{"formula": "GaRhYCa", "sg": "Amm2", "xc": "r2SCAN meta-GGA", "electrons per atom (filled shells, Ga 4p)": 2.6, "band centre from the Fermi level (filled shells, Ga 4p) [eV]": -2.09}